First-principles data

BaSr3Ti2Tc2O12 (P4/mmm, tetragonal) was studied in r²SCAN, where its site magnetic moment (max.) equals 1.44 μ_B, its μ_0M_s equals 0.00 T and its energetic preference for ferromagnetism over the lowest-lying alternative ordering equals -393 meV per magnetic atom.